formula; symmetry; system; measured; theory; remark; result
intermetallic Pd₃CuZn₅; I4mm, no. 107; -; -; DFT (r2SCAN); -; "principal plasma energy ratio ħω_p,mid/ħω_p,max 1; α_sol (flat surface) 24 %; visible light transmittance of a film 10 nm thick 41 %; −ε1/ε2 at 633 nm 1.49; spectral reflectance at 633 nm 77 %; 633 nm reflectivity contrast between light polarizations 4 points"
BiNiO₃ (bismuth nickel oxide); P2₁/m, no. 11; -; -; r2SCAN+U; -; theoretical direct band gap 0.84 eV
Li3Ag2F4; R-3m; -; -; DFT (r2SCAN); -; formation enthalpy -2.4 eV atom⁻¹
Be₃CoS₄ (beryllium cobalt sulfide); I-42m, no. 121; temperature: 300; -; Boltzmann equation in the hybrid HSE06; without scattering by spins; "average κL at 300 K (HSE06, BTE) 46.45 W/(m K); min. principal κL (300 K, BTE, HSE06) 42.99 W/(m K); max/min LTC anisotropy at 300 K (DFT-HSE06 + BTE) 1.12"
Cs₂CuO₂ (cesium copper oxide); Immm, no. 71; -; -; r2SCAN+U; -; theoretical Eg 0.6 eV
Sr₂AgInP₂H₂; P-4m2, no. 115; -; -; hybrid DFT (HSE06); -; theoretical Eg 1.2 eV
W₂Si₃As₃SeS₃; P-6, no. 174; temperature: 300, mass of: W, mass: 96.0; -; Boltzmann equation in r2SCAN+D4, with W's mass set to 96; -; "r2SCAN Boltzmann-transport lattice thermal conductivity κ_lat at 300 K, averaged over x, y and z, with the mass of one element artificially changed 57.93 W/(m K); largest principal value of the r2SCAN BTE lattice thermal conductivity tensor at 300 K with the mass of one element artificially altered 86.17 W/(m K); lattice thermal conductivity along the least conductive direction at 300 K (BTE, r2SCAN, one element's atomic mass modified) 1.43 W/(m K); ratio of κph along the most conductive direction to that along the least conductive at 300 K with one element assigned a different mass (Boltzmann transport, r²SCAN meta-GGA) 60.24; mean phonon thermal conductivity of the isotopically pure crystal at 300 K from the Boltzmann transport equation in r2SCAN, with the mass of one element altered 59.48 W/(m K); mean relative phonon linewidth at 300 K (BTE, r2SCAN, one element's mass changed) 0.22 %"
HgAl₂SiSb₄; I-42m, no. 121; (001) face; -; DFT (r2SCAN); may be polar; surface energy per unit area 0.6 J/m2
Na₂MgSiS₄; Pc, no. 7; -; -; r2SCAN+rVV10; -; bulk elastic modulus 26 GPa
ordered In₀.₅Ga₀.₅S; P2/m, no. 10; (101) face; -; r2SCAN+rVV10; perhaps lowered by a distortion; surface energy per unit area 0.6 J/m2
tetragonal SnP; -; -; -; DFT-PBEsol; -; magnetic moment per atom 0.0 Bohr magnetons per atom
K2NaAlH6; Fm-3m; -; -; hybrid DFT (HSE06); -; theoretical direct band gap 4.01 eV
Ta₇Sb (tantalum antimonide); F4₁32, no. 210; -; -; DFT (r2SCAN); -; "D_calc 15.66 g cm⁻³; decomposition energy (negative if stable) -23 meV per atom; E_coh per atom 7.41 eV atom⁻¹; total density of states (TDOS) at EF 0.97 per eV per atom"
TiFe3Si2; P-3m1; -; -; DFT (r2SCAN); -; magnetic moment per atom 0.0 Bohr magnetons per atom
(H₃O)NO₃; R-3, no. 148; -; -; hybrid DFT (HSE06); -; theoretical direct band gap 5.64 eV
LiInTe2; P-4m2; -; LiInTe2 (chalcopyrite, I-42d): band gap = 1.46 eV; hybrid DFT (HSE06); -; theoretical Eg 1.7 eV
intermetallic Lu₅Ir₃; P6₃/mcm, no. 193; (11-22) face; -; DFT (r2SCAN); -; E_vac − EF 3.4 eV
Sc₃GaC (scandium gallium carbide); Pm-3m, no. 221; (310) face; -; DFT (r2SCAN); -; surface energy per unit area 1.9 J/m2
Tc₃GaAl₂Si₃ (technetium gallium aluminum silicide); Pmmn, no. 59; (012) face; -; DFT (r2SCAN); -; surface energy per unit area 2.2 J/m2
Cs₄CoTiO₆ (cesium cobalt titanium oxide); Amm2, no. 38; start: r²SCAN; -; spin-polarised G₀W₀@r2SCAN (with r2SCAN+U's spin-orbit coupling added); -; "Eg (r²SCAN+G₀W₀+SOC) 3.13 eV; splitting between majority- and minority-spin CBMs in r²SCAN-based G0W0 with spin-orbit interaction 0.00 eV; r2SCAN+G0W0+SOC separation between the conduction band edge and the lowest unoccupied d state 0.00 eV"
MgGa2SiAs4; I-42m; -; -; DFT (r2SCAN); -; "κL along a at 300 K (BTE, r2SCAN) 21.45 W/(m K); κ_lat,b (300 K, BTE, r2SCAN) 21.45 W/(m K); κph ∥ c (300 K, BTE, r2SCAN) 20.71 W/(m K); cutoff MFP giving half of the total lattice thermal conductivity at 300 K by the BTE with the r2SCAN meta-GGA 230.5 nm; average LTC at 300 K excluding isotope scattering, from r2SCAN Boltzmann transport calculations 21.46 W/(m K); 4ph scattering rate Γ_4ph normalised by the total rate for heat-carrying modes at 300 K (BTE with r2SCAN force constants) 9.0 %"
La4Ti3O12; P31c; (11-20) surface; -; DFT (r2SCAN); -; surface energy per unit area 1.0 J/m2
BaPd2Ge2; I4/mmm; (105) surface; -; DFT-PBEsol; -; E_vac − EF 3.1 eV
Si2ON2; Pbcn; (110) surface; -; DFT (r2SCAN); -; E_vac − E_VBM 6.9 eV